formula; space group; system; functional; remark; result
wurtzite gallium mononitride; #186; silver interstitial defect, charge +2, spin 1/2, about Cs symmetry, nucleus: N with 3 Ga at 1.90 to 2.01 Å and 1 Ag at 2.07 Å, with the most spin; r2SCAN on HSE06 geometries; -; "¹⁴N quadrupole coupling constant e²qQ/h 3.50 MHz; N↑ − N↓ in the atom's Voronoi cell 0.550 electrons"
wurtzite AlN; P63mc; B on Al's site next to Y on Al's site, charge -1, spin 1/2, about Cs symmetry, nucleus: N with 1 B at 1.52 Å, 2 Al at 1.86 Å and 1 Y at 2.17 Å, 1.52 Å from the atom with the most spin; PBEsol on HSE06 geometries; the sign means little, as η is near 1; ¹⁴N quadrupole coupling constant e²qQ/h 1.34 MHz